DFT results

Calculations on a (100)-oriented film of HfO2 (slab thickness of about 7 Å) with PBEsol (remark: doubtful) yield a mean nearest-neighbour distance of 2.013 Å. Calculations on a (100)-oriented surface of AsNbP (C2/m, monoclinic) (7.9 Å thick film) with r2SCAN yield a mean nearest-neighbour distance of 2.416 Å, a slab thickness between the outermost nuclei of 6.305 Å and a shortest nearest-neighbor distance of 2.163 Å. Calculations on a 2D sheet of AsBrV (P3m1, trigonal) (thickness of 2 layers) with PBE+D3(BJ) yield a mean nearest-neighbour distance of 2.517 Å, a height difference Δz between the highest and lowest atoms of 9.459 Å and a mean interlayer distance of 6.154 Å. Calculations on a 2D sheet of SSeW (R3m, rhombohedral) (thickness of 5 layers) with PBE+D3(BJ) yield a mean nearest-neighbour distance of 2.453 Å, a height difference Δz between the highest and lowest atoms of 28.05 Å and a mean interlayer distance of 6.198 Å.